Simulation summary

crystal, case, functional, Mo–O separation at the saddle point for the bond that forms [angstrom], d_TS(Mo–C) of the bond cleaved in the reaction [angstrom], lower bound on the imaginary frequency along the reaction coordinate at the transition state [cm⁻¹], ZPE(TS) − ZPE(separated reactants) [eV]
alpha-cristobalite SiO2(101) with 4.9 surface OCH3 sites/nm², "reaction Mo(CO)6 → Mo(CO)5* + CO, 1.63 nm² of surface per supercell", r2SCAN+rVV10, 2.68, 2.85, 96, -0.02